Computed values

[DFT (PBEsol)] ordered Zn0.5Cd0.5S in P-4m2, #115: average volume per atom = 21.9 Å3/atom